Computed values

Q: What does HSE give for monoclinic LiGa₂SbO₆ (#15)?
A: The calculated E_g (direct) is 3.89 eV, the calculated E_g (with SOC) is 3.84 eV and the calculated direct band gap with SOC is 3.89 eV.

Q: What does r²SCAN give for orthorhombic Sm₂ZrS₅ (#62)?
A: The mean atoms-in-molecules (AIM) basin volume for Sm is 17.1 Å3, the mean atoms-in-molecules (AIM) basin volume for Zr is 12.4 Å3 and the mean atoms-in-molecules (AIM) basin volume for S is 24.4 Å3.

Task: estimate the r²SCAN result for monoclinic CeNbO₄I (#12).
Answer: mean atoms-in-molecules (AIM) charge on Ce 2.36 e, mean atoms-in-molecules (AIM) charge on Nb 2.76 e, mean atoms-in-molecules (AIM) charge on O -1.19 e and mean atoms-in-molecules (AIM) charge on I -0.37 e

Q: What does r²SCAN+rVV10 give for monoclinic Y₆Te₂Se (#12)?
A: The d_NN(Y–Se) is 2.79 Å and the d_NN(Y–Te) is 3.13 Å.